Calculated properties

We ran r2SCAN on the (110) surface of SrMg3La2 [P4/mmm] (5.6 Å film) and found that its computed band gap is 0.00 eV.
We ran rVV10 on an atomically thin sheet of PbGe2Br6 [C2/m] (2-layer slab) and found that its electron affinity is 4.54 eV.
We ran MACE-MPA-0 (machine-learned potential) on O substituting for S in Ca2BiS [R-3m] (1 in 7) and found that its substitution energy is -1.45 eV.
We ran PBEsol on the (010) surface of CoPdAu2Sn4 [C2/m] (6.2 Å film) and found that its density of states within about 0.2 eV of the Fermi level is 0.547 states/eV per atom.
When a (001) slab of IrAsTe [P213] (15.4 Å thick) is calculated with BLYP, the computed smallest direct gap is 0.477 eV.
When a (100) slab of CsRbPdS2 (cesium rubidium palladium sulfide) [Imm2] (11.0 Å thick) is calculated with HSE06, the ionization energy is 2.60 eV.
We ran HSE06 on a neutral rhodium antisite on the iridium site in Mg4IrRhSn2 intermetallic [P-6m2] (relative to the pure elements, supercell of 32 atoms) (remark: doubtful: it includes the strain energy of another functional's geometry) and found that its defect formation energy is -0.29 eV.
We ran LDA on a (001) slab of CsInBr3 (cesium indium bromide) [P-1] (8.7 Å thick) (remark: doubtful: it includes the strain energy of another functional's geometry) and found that its surface energy is 0.11 J/m2.